{"formula": "monoclinic Na3Dy2SbTe6", "sg": "C2/m", "xc": "r2SCAN+rVV10", "mean electron effective mass [m_e]": 1.00}
{"formula": "GaSbO4", "sg": "Cmmm", "xc": "r2SCAN meta-GGA", "field gradient Vzz (Ga) [×10²¹ V/m²]": -3.91, "field gradient's asymmetry (Ga)": 0.95, "quadrupole coupling size (Ga) [MHz]": 16.2, "highest NQR line (Ga) [MHz]": 9.21, "field gradient Vzz (Sb) [×10²¹ V/m²]": 9.83, "field gradient's asymmetry (Sb)": 0.90}
{"formula": "rhombohedral Gd6TcO12", "sg": "R-3", "xc": "r2SCAN meta-GGA", "volume [Å³/atom]": 14.0}
{"formula": "La6FeGe2", "sg": "P-62m", "xc": "r2SCAN meta-GGA", "electrons per atom (filled shells, Ge 4s)": 1.4, "band centre from the Fermi level (filled shells, Ge 4s) [eV]": -7.95, "electrons per atom (filled shells, Ge 4p)": 3.0, "band centre from the Fermi level (filled shells, Ge 4p) [eV]": -1.81}
{"formula": "Y4SiI5", "sg": "C2/m", "xc": "r2SCAN+rVV10", "interband ε2 (0.5 eV)": 3.1, "interband ε2 (0.75 eV)": 2.6, "interband ε2 (1 eV)": 1.7, "interband ε2 (1.25 eV)": 1.4, "interband ε2 (1.5 eV)": 4.9, "interband ε2 (2 eV)": 6.8}
{"formula": "tetragonal Sr2ZrTiO6", "sg": "I4/m", "xc": "r2SCAN meta-GGA", "electron mass (in the ab plane) [m_e]": 1.1, "electron mass (along c) [m_e]": 0.57}
{"formula": "AuBO3", "sg": "P21/c", "xc": "r2SCAN+rVV10", "electrons per atom (filled shells, Au 5d)": 8.8, "band centre from the valence band top (filled shells, Au 5d) [eV]": -3.46, "electrons per atom (filled shells, B 2p)": 1.0, "band centre from the valence band top (filled shells, B 2p) [eV]": -4.84, "electrons per atom (filled shells, O 2p)": 4.9, "band centre from the valence band top (filled shells, O 2p) [eV]": -3.61}
{"formula": "rhombohedral Bi5Ga3Cl12", "sg": "R-3c", "xc": "r2SCAN+rVV10", "field gradient Vzz (Ga) [×10²¹ V/m²]": 2.17, "field gradient's asymmetry (Ga)": 0.71, "quadrupole coupling size (Ga) [MHz]": 8.99, "highest NQR line (Ga) [MHz]": 4.86}
{"formula": "La5CO4", "sg": "I4/m", "xc": "r2SCAN meta-GGA", "volume [Å³/atom]": 17.8}
{"formula": "triclinic C15H13ClN2O2", "sg": "P-1", "xc": "r2SCAN+rVV10 shifted to the HSE06 gap", "refractive index at 589 nm (at 31° from b)": 1.71, "refractive index at 589 nm (at 15° from a)": 1.86, "refractive index at 589 nm (at 52° from c)": 2.20}
{"formula": "hexagonal CaCu6Sb4", "sg": "P-6", "xc": "r2SCAN meta-GGA", "nearest neighbours (Cu–Cu) [Å]": 2.58, "nearest neighbours (Cu–Sb) [Å]": 2.64, "nearest neighbours (Ca–Sb) [Å]": 3.24}
{"formula": "monoclinic LiAcIrO5", "sg": "C2/c", "xc": "r2SCAN meta-GGA", "nearest neighbours (Li–O) [Å]": 1.87, "nearest neighbours (Ir–O) [Å]": 1.91, "nearest neighbours (Ac–O) [Å]": 2.51}
{"formula": "C12H24AgI3S6", "sg": "C2/m", "xc": "r2SCAN+rVV10", "energy above hull [meV/atom]": 60, "cohesive energy [eV/atom]": 3.91, "density [g/cm³]": 2.55, "formation energy with spin-orbit coupling [eV/atom]": -0.118}
{"formula": "trigonal Y2Mg3Pd4", "sg": "P-3m1", "xc": "r2SCAN meta-GGA", "colour CIELAB (L*)": 77, "colour CIELAB (a*)": -1, "colour CIELAB (b*)": 14, "colour CIELAB (C*)": 14}
{"formula": "rhombohedral Rb4ZnBi2", "sg": "R-3m", "xc": "r2SCAN+rVV10", "electrons per atom (filled shells, Rb 4p)": 6.0, "band centre from the valence band top (filled shells, Rb 4p) [eV]": -12.03, "electrons per atom (filled shells, Zn 3d)": 10, "band centre from the valence band top (filled shells, Zn 3d) [eV]": -6.84, "electrons per atom (filled shells, Bi 6s)": 1.8, "band centre from the valence band top (filled shells, Bi 6s) [eV]": -9.61}
{"formula": "rhombohedral NH4Zr2(PO4)3", "sg": "R3c", "xc": "r2SCAN meta-GGA", "formation energy [eV/atom]": -2.40}